Calculated properties

Within r2SCAN+rVV10, Y$_{4}$SnBi$_{2}$ (space group I$\bar{4}$2d, #122) is found to have a density of states at the Fermi energy of 0.40 per eV per atom.

Within r2SCAN, YGaAl (space group C2/m) is found to have a plasma frequency of 3.80 eV, an rms band velocity at the Fermi level of 4.77 ×10⁵ m/s, a ρλ of 17.1 ×10⁻¹⁶ Ω m², a min. plasma freq. of 3.41 eV, a ħω_p (max) of 4.43 eV and a ρ$_{0λ}$ along the best axis of 11.9 ×10⁻¹⁶ Ω m².

Within r2SCAN, Mg$_{2}$Ag$_{2}$Au$_{5}$ (space group P$\bar{1}$, #2) is found to have a silver 4d occupation number per atom of 9.9, a centroid of the occupied Ag 4d PDOS (E$_{F}$ = 0) of -4.98 eV, a gold 5d occupation number per atom of 9.8 and a centroid of the occupied Au 5d PDOS (E$_{F}$ = 0) of -4.66 eV.

Within r2SCAN, NpTiS$_{3}$ (space group Pnma, #62) is found to have a N(E$_{F}$) with SOC of 0.27 per eV per atom.

Within r2SCAN+U, CaFeP4O12 (space group C2/c) is found to have a bulk modulus divided by modulus of rigidity of 1.74, a speed of sound (longitudinal) of 5.69 km s⁻¹, a transverse acoustic velocity of 3.24 km s⁻¹, a mean acoustic wave velocity of 3.60 km s⁻¹, a Debye characteristic temperature of 456 K and a glass limit of κ$_{lat}$ of 1.2 W/mK.

Within r2SCAN, Y$_{6}$GeS$_{5}$ (space group C2/m, #12) is found to have a width of the hyperbolic region of 0.00 eV and an average interband contribution to Im(ε) in the 800–2500 nm range of 4.6.

Within r2SCAN, SrLa$_{2}$YCo (space group P4/mmm, #123) is found to have a real relative permittivity (n² − k²) at 633 nm of 1.3 and an ε″(633 nm) of 16.

Within r2SCAN+U, Sr$_{4}$LaMn$_{5}$O$_{13}$ (space group P2/m, #10) is found to have a nearest-neighbour bond length d(Mn–O) of 1.86 Å, a nearest-neighbour bond length d(Sr–O) of 2.61 Å and a nearest-neighbour bond length d(La–O) of 2.64 Å.

CaWB$_{4}$ (space group P6/mmm, #191) was studied in r2SCAN, where its N(E$_{F}$) with SOC equals 0.17 per eV per atom and its cohesive energy with SOC equals 6.08 eV/atom.

Within r2SCAN+rVV10, Rb2TbYS4 (rubidium terbium yttrium sulfide) (space group P2/m) is found to have an electron effective mass in a direction tilted 3 degrees from the perpendicular to the ab plane of 0.69 m_0 and an electron effective mass perpendicular to that direction of 0.51 m_0.

Within r2SCAN, brannerite-type magnesium metavanadate is found to have a hole effective mass at 10 degrees from the crystallographic a direction of 1.3 m_0, a hole effective mass at 10° from the c* axis of 2.8 m_0 and a b-axis hole effective mass of 3.1 m_0.

Within r2SCAN+rVV10, Y$_{4}$Sb$_{2}$TeSe (space group P2/m, #10) is found to have a density of states at the Fermi energy of 0.38 per eV per atom.

Ba$_{2}$AgBi$_{2}$ (space group C2/m, #12) was studied in r2SCAN+rVV10, where its density of states at the Fermi energy equals 0.049 per eV per atom.

Within r2SCAN+rVV10, Ba$_{2}$AgZn$_{3}$Bi$_{4}$ (space group P$\bar{4}$m2, #115) is found to have a bismuth 6s occupation number per atom of 1.9, a centroid of the occupied Bi 6s PDOS (E$_{F}$ = 0) of -11.38 eV, a bismuth 6p occupation number per atom of 4.3 and a centroid of the occupied Bi 6p PDOS (E$_{F}$ = 0) of -2.93 eV.

lithium sulfocyanate (space group Pnma, #62) was studied in r2SCAN, where its in-plane conduction-band effective mass equals 1.7 m_0, its density of states effective mass for electrons equals 8.0 m_0, its N$_{c}$ at 300 K equals 5.7e+20 cm⁻³, its energy separation between the two lowest conduction bands equals 0.00 eV, its hole effective mass m$_{p}$* equals 1.3 m_0 and its in-plane effective mass of holes equals 0.92 m_0.

Measurements on RhAs2 (P21/c) find an optical gap of 1.15 eV (300 K, direct). Within r2SCAN, rhodium diarsenide (space group P2$_{1}$/c, #14) is found to have a bandgap (r2SCAN, SOC not included) of 0.43 eV.